amorphous InGaZnO4, O atom (bonded to 2 Ga and 1 Zn; to 1 In, 2 Ga and 2 Zn without the defect; 2.36 Å from the defect) at an O vacancy holding one H (charge +1; as H on metal; the missing O was bonded to 1 In and 3 Ga; nearest metals Ga at 2.0 Å, Ga at 2.3 Å, Ga at 2.4 Å, In at 2.5 Å and Ga at 3.7 Å)
functional: DFT (r2SCAN)
remark: not checked against measurements; a learned potential made the glass; without the cell's charged background, about 0.2 eV higher per unit of positive charge; with the core hole its sign may differ
O 1s binding energy shift in the initial-state approximation, relative to the O mean in the pristine film: 0.26 eV
ΔEB(O 1s, initial state) with respect to the same site in the defect-free cell: 0.35 eV